compound; case; theory; remark; result
amorphous indium gallium zinc oxide with an atomic ratio of In:Ga:Zn = 1:1:4; "Zn atom (neighbours O at 1.93, 1.94 and 1.97 Å; H at 1.70 and 1.83 Å; nearest metal Zn at 2.65 Å; 1.7 Å from the defect) at an O vacancy holding two H (charge +1; as two H on metals; the missing O was bonded to 1 In and 3 Zn; nearest metals Zn at 1.8 Å, Zn at 1.9 Å, Zn at 2.1 Å, In at 2.6 Å and Ga at 3.2 Å)"; LAK on r2SCAN geometries; "a learned potential made the glass; the isotropic part lacks core polarization; this form is never the stable one in HSE06"; "A_iso(⁶⁷Zn) -49.0 MHz; smallest-magnitude principal component of the zinc-67 hyperfine interaction -34.7 MHz; intermediate-magnitude principal component of the zinc-67 hyperfine interaction -46.7 MHz; ⁶⁷Zn hyperfine principal value (largest in magnitude) -65.5 MHz"
O-site F dopant in amorphous InGaZnO (In/Ga/Zn = 2/3/1); at an O site originally bonded to Ga at 1.84 Å, Ga at 1.85 Å, In at 2.16 Å, Fermi level at the conduction band minimum, against ½F2 and ½O2; DFT-HSE06; "a learned potential made the glass; not checked against measurements; one site in one model"; formation energy in charge state +1 -0.09 eV
perovskite SrTiO3 with 4 La for Sr and 4 Sc for Ti in 8 formula units; one quasi-random cell, stress-free, space group P1, pseudocubic axes a ≤ b ≤ c; PBEsol on r2SCAN+rVV10 geometries; this method missed its lab check; "high-frequency dielectric constant along a 5.37; ε∞ along b 5.39; c-axis electronic dielectric constant 5.47"
Co(CH2CHCH2) on Si-terminated CoSi2(111); -; RPBE//rev-vdW-DF2; the same calculation in rev-vdW-DF2 missed its lab check; E_f [reference phases: Co(s), CH4(g), H2(g)] 2.45 eV
gas-phase reaction BiH2Me → BiH + CH4; -; r2SCAN-D4//PBE0-D3(BJ); "not checked against measurements; spin-orbit coupling is treated only roughly"; ΔH(298 K) of reaction -31.8 kJ mol⁻¹
the gas-phase dissociation SiMe(OH) → Si(OH) + CH3; -; B2GP-PLYP-D3(BJ)//ωB97X-D3(BJ); not checked against measurements; energy required to break the bond at T = 0 K 3.07 eV
OSG (SiCOH) with one methyl group per three Si atoms (modeled as Si30C10O55H30); reaction Si-CH3 + HF → Si-F + CH4 of one molecule with one Si-CH3 bond, at one 1.83 Å bond picked as typical, with the attacked Si bonded to 3 O and 1 C, and the leaving C to 3 H and 1 Si at angles of 110°, 111° and 112° to the bond, in the product; r2SCAN+rVV10; the glass is a bond-switching model; "net charge on the attacked Si by Bader partitioning 3.28 e; Bader charge on the F atom of the molecule -0.84 e"
non-crystalline SiO2 with 4.1 surface OH groups per square nanometer; inhibitor layer of 1-hexene (bound by BuCHCH2 + H* → C6H13*), 1.45 nm² cell; r2SCAN+rVV10; "this method missed its lab check on layers' densities and losses; one patch of a glass that a learned potential made; the slab has a lower form; this layer may not form"; "reaction energy per additional molecule on increasing the coverage from 0 to 0.7 nm⁻² -1.29 eV; reaction energy per additional molecule on increasing the coverage from 0.7 to 1.4 nm⁻² -1.12 eV; reaction energy per additional molecule on increasing the coverage from 1.4 to 2.1 nm⁻² -1.15 eV; reaction energy per additional molecule on increasing the coverage from 2.1 to 2.8 nm⁻² -0.99 eV; reaction energy per additional molecule on increasing the coverage from 2.8 to 3.4 nm⁻² -0.83 eV; reaction energy per additional molecule on increasing the coverage from 3.4 to 4.1 nm⁻² -0.05 eV"
H_O in a-InGaO (In:Ga = 1:5); Fermi level at the conduction band minimum, against ½O2 and ½H2; DFT-HSE06; "a learned potential made the glass; not checked against measurements; some of its traps are shallow in r2SCAN, and may ionise in a larger cell"; formation energy spread (1σ) over sites at charge -1 0.38 eV
cluster of 5 Au atoms on the bare MgO(100) surface; lowest form found, unreacted with the surface; DFT-PBEsol; "the same calculation in r2SCAN+rVV10 missed its lab check; the program warned about an electronic state"; "energy per atom to break the cluster up completely into isolated adatoms on the surface 1.22 eV; dissociation energy for loss of one atom as an isolated adatom 1.16 eV; energy per atom relative to the bulk metal 1.34 eV; per-atom atomization energy of the supported cluster, to free atoms and the bare surface 2.40 eV; E_frag (3 + 2 atoms, fragments adsorbed) 1.20 eV"
the gas-phase ion-pair formation e⁻ + HCOOMe → OCH3⁻ + HCO⁺ + e⁻; parent molecule: methyl formate; ωB97M-V//ωB97X-D3(BJ); not checked against measurements; 0 K thermochemical threshold energy 10.94 eV
elementary step CHC(O)O* + * → CHCO* + O* on Cu(111); -; RPBE//rev-vdW-DF2; not checked against measurements; reaction energy for separately adsorbed reactants and products -0.04 eV
gas-phase reaction ScCl3(C2H4) → ScCl3 + C2H4; -; a collision-limit estimate on CCSD(T)//PBE0-D3(BJ); not checked against measurements; "log₁₀ of the upper-bound high-pressure-limit rate coefficient in s⁻¹ at 200 °C 7.4; log₁₀ of the upper-bound high-pressure-limit rate coefficient in s⁻¹ at 300 °C 9.0; log₁₀ of the upper-bound high-pressure-limit rate coefficient in s⁻¹ at 400 °C 10.2"
GaF2 + H⁻ channel of DEA to gaseous GaHF2; -; r2SCAN-D4//ωB97X-D3(BJ); not checked against measurements; 0 K thermochemical threshold energy 2.60 eV
La-doped wurtzite AlN with La on 16.7% of cation sites; (0001) film at -3% biaxial strain, one quasi-random Al40La8N48 cell; DFT (LDA); not checked against measurements; open-circuit LA velocity along c, vL^D 8.93 km s⁻¹
native cobalt oxide, modelled as wurtzite CoO(0001) with 5.7 bridging OH/nm²; "reaction O-H* + Ru(EtCp)2 → O-Ru(EtCp)* + EtCpH (Ru(EtCp)2 = bis(ethylcyclopentadienyl)ruthenium) at a full inhibitor layer of aniline (bound by aniline + OH* → C6H6N* + H2O; 3.6 per nm²), less one molecule per cell,, 1.40 nm² cell, gas at 10 Pa"; transition-state theory on optB88-vdW//r2SCAN+rVV10; "not checked against measurements; the reference layer relaxed to a lower form; this method nearly closes the oxide's gap; with estimated vibrations"; decadic logarithm of the rate coefficient in s⁻¹ for reaction out of the adsorbed state at 250 °C -16.4